DFT results

Formula, Symmetry, Functional, Remark, Atomic volume [Å^3/atom]
AsP3O4F4, P1, r2SCAN+D3(BJ), doubtful: it relaxed to a cell whose proportions differ from the given one's by over 8%, 16
Sr3Li, Pm-3m, DFT (LDA), -, 42